DFT results

Task: estimate the HSEsol result for rubidium copper sulfide (RbCu3S2) [C2/m].
Answer: calculated E_g 1.52 eV